At the r2SCAN+U level, NaAlW2O8 (space group C2/c) shows a ρ_calc of 5.40 g/cm^3 and a decomposition energy (negative if stable) of 29 meV per atom.
At the the study of doping limits (r2SCAN+rVV10, against HSE06's band edges) level, SnSb2Te4 (space group R-3m) shows an n-type doping limit (E_CBM − EF) of 0.42 eV and a Fermi-level limit for hole doping, measured upward from the top of the valence band of -0.24 eV.
At the r2SCAN level, the (102) facet of ThFeAsN (space group P4/nmm) shows a surface energy γ of 0.96 J/m^2.
At the the study of doping limits (r2SCAN, against HSE06's band edges) level, LaInS3 (space group Pnma) shows an n-type doping limit (E_CBM − EF) of 0.067 eV and a Fermi-level limit for hole doping, measured upward from the top of the valence band of 0.31 eV.
At the r2SCANh level, Ga3O3(AsO4) (space group R3m) (spin polarization neglected) shows a calculated electronic band gap of 4.47 eV.
According to r2SCAN, LaAuSb2 (space group P4/nmm) has a ρ_calc of 9.07 g/cm^3, a decomposition energy (negative if stable) of 39 meV per atom, a cohesive energy (E_coh) of 3.98 eV atom⁻¹ and a D(EF) of 0.24 per eV per atom.
At the r2SCAN level, the (101) facet of orthorhombic Ni4B3 shows a r2SCAN molecular adsorption energy of NH3 of -1.27 eV.
According to r2SCAN, Co4Ni (space group I4/m) has a compression modulus of 215 GPa.
According to r2SCAN, La4Ni3Au (space group Pmm2) has a total magnetic moment per atom of 0.00 μB/atom.
At the r2SCAN level, the (11-22) facet of Ta5P6 (space group P6_3/mcm) shows an electron work function of 4.76 eV.
According to r2SCAN+rVV10, a neutral vacant sulfur site in AgHg2AlS4 (space group I-42m) has a vacancy-induced Δμ_tot of 0.00 Bohr magnetons.
According to r2SCAN, against HSE06's band edges, interstitial H in Cu2HgSnSe2S2 (space group C2) has a H⁺ interstitial formation energy at the valence band edge of 0.85 eV.
According to r2SCAN, Ra4HfO6 (space group R-3c) has a ρ_calc of 8.98 g/cm^3, a decomposition energy (negative if stable) of 61 meV per atom and a cohesive energy (E_coh) of 5.62 eV atom⁻¹.
According to r2SCAN, TmPd15In4 (space group P4/mmm) (remark: 4f moments left out) has a total magnetic moment per atom of 0.00 μB/atom.
At the r2SCAN level, MgSb2O4 (space group P4_2/mbc) shows a mean atomic volume of 15.4 Å3/atom.
At the r2SCAN level, Bi4Ru6O19 (space group P1) shows a compression modulus of 81 GPa.
According to r2SCAN, a neutral vacant manganese site in MnCo8 (space group I4/mmm) has a vacancy-induced Δμ_tot of -3.17 Bohr magnetons.
At the r2SCAN+rVV10 level, AgAlSeS (space group Cc) shows a total magnetic moment per atom of 0.00 μB/atom.
According to r2SCAN+rVV10, LiAs (space group P21/c) has a compression modulus of 37 GPa.
According to RPBE, Ni2InGe (space group P21/m) (remark: +0.43 eV on another face) has an O adsorption energy (RPBE) of 0.913 eV.
At the r2SCAN level, the (01-15) facet of In2Ti5N3 (space group R-3m) shows an electron work function of 3.81 eV.
According to B3LYP, Mg31GaGe16 (space group I-43m) has a ρ_calc of 3.12 g/cm^3 and a decomposition energy (negative if stable) of 18 meV per atom.
At the r2SCAN level, lanthanum digermanide (space group Cmmm) shows a ρ_calc of 6.33 g/cm^3, a decomposition energy (negative if stable) of 103 meV per atom, a cohesive energy (E_coh) of 4.55 eV atom⁻¹ and a D(EF) of 0.57 per eV per atom. As measured, LaGe2 (α-ThSi2 type, I41/amd) has a density of 7.059 g/cm³ (pycnometric).
At the r2SCAN, against HSE06's band edges level, the hydrogen interstitial in 3R-cuprous aluminate shows a donor energy level below the bottom of the conduction band of 2.20 eV, a deepest defect level measured from the nearest band edge of 1.28 eV, an EA − EV of 2.49 eV and a H⁺ interstitial formation energy at the valence band edge of 0.42 eV.